First-principles data

Calculations on Rb3In(IO3)6 (P-1) with r2SCAN yield a K_0 of 29 GPa.

Calculations on BaSbAs (Amm2) with r2SCAN+rVV10 yield an average Bader volume per Ba atom of 27.8 Å³, an average Bader volume per Sb atom of 37.2 Å³ and an average Bader volume per As atom of 31.2 Å³.

Calculations on La2Ir2CuSi3 (Amm2) with r2SCAN yield an Im ε_inter at ħω = 3 eV of 13 and an Im ε_inter at ħω = 5 eV of 10.

Calculations on Na5ReN4 (Pmmn) with r2SCAN yield a formation energy of -0.44 eV per atom.

With r2SCAN, we obtain for MgRh4Zn7 (P-1) a principal component of the electric field gradient at the magnesium site of -2.75 ×10²¹ V/m², an EFG asymmetry parameter η at the Mg site of 0.83, a size of the Mg NMR quadrupolar coupling C_Q of 13.3 MHz and a maximum magnesium nuclear quadrupole resonance (NQR) frequency of 3.61 MHz.

Calculations on ScPdSn4 (I4/mcm) with r2SCAN yield a L* (CIELAB colour) of 80, a CIELAB red-green coordinate a* of 1, a CIELAB b* (+ yellow, − blue) of 3 and a CIELAB chroma C* of 3.

With r2SCAN+rVV10, we obtain for ordered Rb1.5K0.5AuBi (Pm) an average volume per atom of 37.2 Å^3/atom.

With r2SCAN, we obtain for Hf2RhGa2 (P4/mbm) a DOS at E_F of 0.42 per eV per atom.